Simulation summary

| Compound | Symmetry | System | Method | Result |
|---|---|---|---|---|
| Bi<sub>6</sub>WO<sub>12</sub> | R-3, #148 | - | DFT-PBEsol | ε<sub>s</sub> 58.2 |
| rutile SnO2 | P42/mnm | -2% biaxial strain in the (110) plane | mBEEF | strain energy E<sub>s</sub> 21.04 meV per atom; direction-averaged in-plane stress σ<sub>ip</sub> (positive for tension) -12.91 GPa |